DFT results

## Cd7S2Se6Sn (P1, no. 1)
r²SCAN results
lattice constant a: 4.007 Å
lattice constant b: 6.943 Å
lattice constant c: 13.28 Å

## Ca3Ge2La (Pmc21, no. 26)
HISS results
calculated band gap: 0.00 eV

## ScAlTiO5 (Cmc21)
DD-RSH-CAM results
calculated widest gap near the Fermi level: 6.781 eV
calculated gap between filled and empty levels: 6.781 eV

## (001) Al6Ir5 surface (Immm, no. 71), d_slab = 19.0 Å
HSE06 results
calculated band gap: 0.00 eV